Calculated properties

rev-vdW-DF2//r2SCAN+rVV10 run on amorphous HfO2 with 6.7 OH per nm², reaction HfCl4 → HfCl3* + Cl* at a full inhibitor layer of imidazole (bound by imidazole + OH* → C3H3N2* + H2O; 3.3 per nm²), 1.19 nm² cell (remark: not checked against measurements; one patch of a glass that a learned potential made) finished: reaction energy with the products still adsorbed, referenced to the separated reactants = -1.47 eV
transition-state theory on rev-vdW-DF2//r2SCAN+rVV10 run on pristine TiN(100), reaction Ru(cymene)(chd) → Ru(cymene)* + chd* (Ru(cymene)(chd) = (1,3-cyclohexadiene)(p-cymene)ruthenium) at a full inhibitor layer of acetylacetone (enol) (bound by Hacac → C5H7O2* + ½ H2; 3.4 per nm²), 1.78 nm² cell, gas at 10 Pa (remark: not checked against measurements; a surface atom is drawn up, over an unknown barrier; from a constrained structure, not a true saddle; its electronic state is in doubt; with estimated vibrations) finished: log10 of the first-order rate constant for reaction of the adsorbed species, in s⁻¹, at 250 °C = -56.3
RPBE//r2SCAN+rVV10 run on clean Cu(111), reaction Ru(tmm)(CO)3 → Ru(CO)3* + tmm* (Ru(tmm)(CO)3 = tricarbonyl(trimethylenemethane)ruthenium), 0.88 nm² cell (remark: r2SCAN+rVV10 missed its lab check on barriers; crowded by its periodic images; the saddle covers only part of the step; the saddle may be that of another motion) finished: TS energy relative to separated reactants = 1.90 eV, greatest barrier out of a local minimum on the reaction path = 0.48 eV
transition-state theory on rev-vdW-DF2//r2SCAN+rVV10 run on clean W(110), triisobutylaluminium adsorbed on a full inhibitor layer of aniline (bound by aniline → C6H6N* + ½ H2; 2.7 per nm²), less one molecule per cell,, 1.48 nm² cell, gas at 10 Pa (remark: not checked against measurements; with estimated vibrations) finished: log10 of the equilibrium site occupancy (fraction of sites) by the intact molecule at 250 °C, neglecting reactions = -1.3
HSE06-D3(BJ)//r2SCAN+rVV10 run on amorphous SiO2 with 4.1 OH per 100 Å² of surface, tetrakis(dimethylamido)hafnium adsorbed on a full inhibitor layer of (dimethylamino)dimethyl(octyl)silane (bound by SiMe2(nOct)(NMe2) + H* → SiC10H23* + C2H7N; 2.8 per nm²), less one molecule per cell,, 1.45 nm² cell (remark: not checked against measurements; a better pose may have been missed; one patch of a glass that a learned potential made; the reference layer relaxed to a lower form; the slab has a lower form) finished: energy change on adsorption of the intact molecule (negative if bound) = -0.85 eV
transition-state theory on rev-vdW-DF2//r2SCAN+rVV10 run on clean Ru(0001), reaction [C4H11O3Si]H* + Hf(NMe2)4 → [C4H11O3Si]Hf(NMe2)3* + HNMe2 (Hf(NMe2)4 = tetrakis(dimethylamido)hafnium) at a full inhibitor layer of butyltrihydroxysilane (bound by Si(nBu)(OH)3 → SiC4H11O3* + ½ H2; 5.1 per nm²), 1.57 nm² cell, gas at 10 Pa (remark: not checked against measurements; an unconfirmed saddle; with estimated vibrations) finished: activation energy for reaction out of the adsorbed state from the Arrhenius equation at 250 °C = 1.60 eV, log10 of the first-order rate constant for reaction of the adsorbed species, in s⁻¹, at 250 °C = -6.8, log10 of the reaction probability per surface collision at 250 °C = -21.4
r2SCAN+rVV10 run on amorphous Al2O3 with 7.2 OH per 100 Å² of surface, reaction SiMe2Cl2 → SiMe2Cl* + Cl* (with one of the surface's OH pulled off it and onto the Si in the product's settled form, so that the unit has no bond to the surface; SiMe2Cl2 = dichlorodimethylsilane), 1.11 nm² cell (remark: this method missed its lab check on barriers; a lower path may exist; one patch of a glass that a learned potential made; the slab has a lower form) finished: activation barrier relative to the adsorbed state = 1.22 eV, TS energy relative to separated reactants = 0.28 eV